According to r²SCAN, K2ZnSiTe4 (C2/c) has a formation energy of -0.74 eV/atom.